Computed values

* C14H17N3O2 in C2: r²SCAN+rVV10 H–O nearest-neighbor distance 0.98 angstrom, C–H nearest-neighbor distance 1.08 angstrom, first-neighbor distance r(N–N) 1.13 angstrom, C–O nearest-neighbor distance 1.22 angstrom, first-neighbor distance r(C–C) 1.39 angstrom
* Sn4PtRh2 in C2/m: r2SCAN meta-GGA Rh–Sn nearest-neighbor distance 2.63 angstrom, Pt–Sn nearest-neighbor distance 2.73 angstrom
* Ga2AuPt in Pmc2_1: r2SCAN meta-GGA Pt–Ga nearest-neighbor distance 2.50 angstrom, Au–Ga nearest-neighbor distance 2.60 angstrom
* C14H14O3 in P-1: r²SCAN+rVV10 C–H nearest-neighbor distance 1.08 angstrom, C–O nearest-neighbor distance 1.21 angstrom, first-neighbor distance r(C–C) 1.33 angstrom